[r²SCAN+rVV10] 2H-WS2 in P63/mmc, interstitial Ti: net atomic charge of Ti from Bader analysis, defect charge state +2 = 1.49 e, net atomic charge of Ti from Bader analysis, defect charge state +1 = 1.32 e, net atomic charge of Ti from Bader analysis, defect charge state 0 = 1.31 e
[r²SCAN] orthorhombic N5Ta3, interstitial Ti atom: net atomic charge of Ti from Bader analysis, defect charge state +4 = 2.06 e, net atomic charge of Ti from Bader analysis, defect charge state +3 = 1.85 e, net atomic charge of Ti from Bader analysis, defect charge state +2 = 1.70 e, net atomic charge of Ti from Bader analysis, defect charge state +1 = 1.62 e, net atomic charge of Ti from Bader analysis, defect charge state 0 = 1.58 e
[r²SCAN] Al7N8Sc in Cm, interstitial Ti atom, ordered alloy (remark: this charge state isn't settled): net atomic charge of Ti from Bader analysis, defect charge state 0 = 0.65 e
[r²SCAN] yttrium aluminum garnet (Al5O12Y3), Ti-on-Al substitution, lattice site of multiplicity 16 and Wyckoff letter a, bonded to 6 O, bond lengths averaging 1.92 Å: net atomic charge of Ti from Bader analysis, defect charge state +1 = 2.40 e, net atomic charge of Ti from Bader analysis, defect charge state 0 = 2.04 e, net atomic charge of Ti from Bader analysis, defect charge state -1 = 1.79 e
[r²SCAN] ferroelectric LiNbO3 in R3c, Ti-on-Nb substitution (remark: this charge state isn't settled): net atomic charge of Ti from Bader analysis, defect charge state +3 = 2.27 e, net atomic charge of Ti from Bader analysis, defect charge state +2 = 2.29 e, net atomic charge of Ti from Bader analysis, defect charge state -1 = 2.34 e
[r²SCAN+rVV10] fluorinated anatase TiO2(101), with 10.3 F per nm², top Ti atom (originally bonded to 4 O and 2 F), 1.16 nm² cell: Bader net atomic charge (NAC) of Ti = 2.42 e, d_min(Ti–surface) = 1.93 Å
[r²SCAN+rVV10] zinc-blende GaSb in F-43m, interstitial Ti: net atomic charge of Ti from Bader analysis, defect charge state +2 = 1.19 e, net atomic charge of Ti from Bader analysis, defect charge state +1 = 1.05 e
[r²SCAN] GaInO4Zn in R3m, Ti-on-Ga substitution: net atomic charge of Ti from Bader analysis, defect charge state +1 = 2.31 e
[r²SCAN] zinc-blende BP in F-43m, interstitial Ti (remark: this charge state isn't settled): net atomic charge of Ti from Bader analysis, defect charge state +1 = 1.18 e, net atomic charge of Ti from Bader analysis, defect charge state 0 = 1.11 e
[r²SCAN] α-Al2O3 in R-3c, interstitial Ti atom (remark: the guest may have taken a host atom's site): net atomic charge of Ti from Bader analysis, defect charge state +4 = 2.36 e, net atomic charge of Ti from Bader analysis, defect charge state +3 = 2.02 e
[r²SCAN] HfZrO4 in Cmmm, interstitial Ti: net atomic charge of Ti from Bader analysis, defect charge state +4 = 2.29 e, net atomic charge of Ti from Bader analysis, defect charge state +3 = 2.01 e, net atomic charge of Ti from Bader analysis, defect charge state +2 = 1.79 e, net atomic charge of Ti from Bader analysis, defect charge state +1 = 1.54 e, net atomic charge of Ti from Bader analysis, defect charge state -1 = 1.17 e, net atomic charge of Ti from Bader analysis, defect charge state -2 = 1.05 e
[r²SCAN] bixbyite O3Sc2, Ti-on-Sc substitution, lattice site of multiplicity 8 and Wyckoff letter a, bonded to 6 O, bond lengths averaging 2.12 Å: net atomic charge of Ti from Bader analysis, defect charge state +1 = 2.36 e, net atomic charge of Ti from Bader analysis, defect charge state 0 = 2.03 e, net atomic charge of Ti from Bader analysis, defect charge state -1 = 1.70 e